AM05 predicts that a vanadium substitutional on tantalum (site 2 of 2) in WTa3N4 (P-6m2, hexagonal) (1/12 substitution) has an electronic DOS in a window of about ±0.4 eV centered on the Fermi energy of 0.273 states/eV per atom. MS2 gives GaZr2 (I4/mcm, tetragonal) an electronic DOS in a window of about ±0.4 eV centered on the Fermi energy of 0.978 states/eV per atom. PBEsol predicts that a neutral vacant oxygen site (next to 2 Nb) in TiNbBa2O6 (P4/mmm, tetragonal) (supercell size: 30 atoms) has an electronic DOS in a window of about ±0.4 eV centered on the Fermi energy of 0.322 states/eV per atom. PBE predicts that a neutral vacant titanium site (next to 6 N) in Ti3CN2 (P-3m1, trigonal) (supercell size: 24 atoms) has an electronic DOS in a window of about ±0.4 eV centered on the Fermi energy of 0.252 states/eV per atom. PBE predicts that an aluminum substitutional on gallium (site 2 of 2) in Ga3Zr (I4/mmm, tetragonal) (3.7% Al doping) has an electronic DOS in a window of about ±0.4 eV centered on the Fermi energy of 0.311 states/eV per atom. PBEsol gives a neutral vacant sulfur site (next to 6 W) in WZrCS (P-6m2, hexagonal) (supercell size: 32 atoms) an electronic DOS in a window of about ±0.4 eV centered on the Fermi energy of 0.382 states/eV per atom. optB88-vdW gives a tantalum substitutional on niobium in W2NbCN2 (Cm, monoclinic) (16.7% Ta doping) (remark: doubtful) an electronic DOS in a window of about ±0.4 eV centered on the Fermi energy of 0.288 states/eV per atom. PBE gives a neutral Hf vacancy in HfC (I4/mmm) (under -0.8% of biaxial strain in the (001) plane, 32-atom cell) an electronic DOS in a window of about ±0.4 eV centered on the Fermi energy of 0.250 states/eV per atom.